DFT results

OCl2 (I41/amd) by HSE06+D3 => conduction-band effective mass 1.33 m₀
RbAgHgTe2 (I-4m2) by mBEEF => conduction-band effective mass 0.12 m₀